{"formula": "interstitial H near the interface of HfO2/SiO2 on Si(110)", "case": "0.1 Å into the amorphous SiO2 from interface 3, the second interface of SiO2 with HfO2, bonded to 1 O at charge +1, bonded to 2 Hf at charge -1", "xc": "HISS", "remark": "one site in one model; a metastable level in HSE06; the same calculation in HSE06 missed its lab check", "(0/-1) charge transition level above the Si VBM [eV]": 0.03}
{"formula": "Mo(CH2CHCH2)Cp(CO)2 adsorbed on Mo(111)", "xc": "detailed balance with unit sticking on r²SCAN+rVV10//rev-vdW-DF2", "remark": "the same calculation in rev-vdW-DF2 missed its lab check on binding energies; some starts fell apart, so it may be short-lived", "desorption rate constant at 200 °C, log10(k/s⁻¹)": -29.0, "desorption rate constant at 300 °C, log10(k/s⁻¹)": -20.4, "desorption rate constant at 400 °C, log10(k/s⁻¹)": -14.3}
{"formula": "hydroxylated (-111) surface of monoclinic HfO2 with 2.3 terminal and 2.3 bridging OH groups per nm²", "case": "C atom (bonded to 2 H and 2 C) of intact adsorbed (2,4-dimethylpentadienyl)(ethylcyclopentadienyl)ruthenium, coverage 0.76 per nm²", "xc": "r²SCAN+rVV10", "shortest C–H bond [Å]": 1.09, "largest bond length d(C–H) [Å]": 1.10, "shortest C–C bond [Å]": 1.50, "largest bond length d(C–C) [Å]": 1.53, "height above the topmost non-hydrogen atom of the adsorbate-free surface [Å]": 2.1}
{"formula": "amorphous 4:1:1 indium-gallium-zinc oxide", "case": "O atom (bonded to 1 In, 1 Ga and 2 Zn; 3.65 Å from the defect) at an O vacancy (charge +2; the missing O was bonded to 3 In and 1 Zn; nearest metals In at 2.3 Å, In at 2.4 Å, In at 2.4 Å, Zn at 2.7 Å and Ga at 3.6 Å)", "xc": "r2SCAN meta-GGA", "remark": "not checked against measurements; a learned potential made the glass; includes a lasting rearrangement of the glass; without the cell's charged background, about 0.2 eV higher per unit of positive charge; with the core hole its sign may differ", "initial-state O 1s core-level binding energy shift relative to the O average in the defect-free film [eV]": 0.17, "O 1s BE shift (initial state only, same atom, defective minus pristine) [eV]": 0.22}
{"formula": "isolated neutral Ca–Tl atom pair", "case": "lowest electronic state found", "xc": "scalar-relativistic r²SCAN", "HOMO level at 0.7 Å separation [eV]": -3.73, "HOMO level at 0.8 Å separation [eV]": -2.75, "HOMO level at 0.9 Å separation [eV]": -3.40, "HOMO level at 1 Å separation [eV]": -3.41, "HOMO level at 1.1 Å separation [eV]": -3.35, "HOMO level at 1.2 Å separation [eV]": -3.23}
{"formula": "the reaction Si2H6* → SiH3SiH2* + H* on Si-terminated Mo5Si3(110)", "xc": "harmonic transition-state theory on RPBE//rev-vdW-DF2", "remark": "it probably has a faster way to split; no saddle, as the path falls straight to the products; a reactant or product has no intact minimum", "300 °C reverse rate constant per site at unit coverages, log10(k/s⁻¹)": 5.2}
{"formula": "gaseous SiI4⁺", "case": "doublet, rearranged, cation of: silicon tetraiodide", "xc": "ωB97X-D3(BJ)", "shortest Si–I interatomic distance [Å]": 2.346}
{"formula": "amorphous Al2O3 with 7.2 OH per nm²", "case": "reaction Mo(CO)6 → Mo(CO)5* + CO at a full inhibitor layer of aniline (bound by aniline + OH* → C6H6N* + H2O; 4.5 per nm²), 1.11 nm² cell, gas at 10 Pa", "xc": "transition-state theory on rev-vdW-DF2//r²SCAN+rVV10", "remark": "not checked against measurements; from a constrained structure, not a true saddle; one patch of a glass that a learned potential made; the final products' energy is unknown; the slab has a lower form; with estimated vibrations", "log10(r_net / s⁻¹) per site at 150 °C, competing reactions neglected": -91.6, "log10(r_net / s⁻¹) per site at 250 °C, competing reactions neglected": -74.2, "log10(r_net / s⁻¹) per site at 350 °C, competing reactions neglected": -62.3}
{"formula": "reaction of adsorbed WO2Cl2 with adsorbed H to form adsorbed WO2Cl and adsorbed HCl on the Si-terminated (112) surface of WSi2 in the tetragonal structure", "xc": "harmonic transition-state theory on optB88-vdW//rev-vdW-DF2", "remark": "the same calculation in rev-vdW-DF2 missed its lab check on barriers", "common logarithm of the rate constant of the forward reaction in s⁻¹ per site, at 200 °C and unit coverages": -6.5, "common logarithm of the rate constant of the forward reaction in s⁻¹ per site, at 300 °C and unit coverages": -3.1, "common logarithm of the rate constant of the forward reaction in s⁻¹ per site, at 400 °C and unit coverages": -0.7, "300 °C reverse rate constant per site at unit coverages, log10(k/s⁻¹)": 4.8}
{"formula": "bare Ta(110)", "case": "reacted EtSH (split into C2H5S (on Ta) and H (on Ta)), coverage 0.81 per nm²", "xc": "r²SCAN on r²SCAN+rVV10 geometries", "remark": "other products may be lower", "Φ_(surface+adsorbate) [eV]": 4.18}
{"formula": "antipolar orthorhombic (Pbca) ZrO2 with Si on 12.5% of the cation sites, with the dopants filling adjacent cation planes in turn, normal to the polar phase's a axis", "case": "stress-free, Zr28Si4O64 cell", "xc": "r2SCAN meta-GGA", "remark": "not checked against measurements", "energy difference from the polar Pca2_1 phase, E − E(Pca2_1) [meV per formula unit]": 49.3}
{"formula": "wurtzite GaN with Be on 16.7% of the cation sites and Ti on 16.7% of the cation sites", "case": "stress-free, one quasi-random Ga32Be8Ti8N48 cell", "xc": "r²SCAN+rVV10", "mean basal-plane Born effective charge of N (⊥ c) [e]": -2.72, "average Born effective charge of N along the c axis [e]": -2.90}